formula, space group, functional, mean atomic volume [Å³/atom]
monoclinic Au7Cd2Ga2, "C2/m, monoclinic", PBEsol, 18.2
monoclinic Ag2InGaGeO6, "C2, monoclinic", r2SCAN, 13.6
monoclinic InGaAl2B2Sb6, "C2, monoclinic", LDA, 25.3
cubic Ir6Al2B, "Fm-3m, cubic", PET-OMAD-S (machine-learned potential), 13.4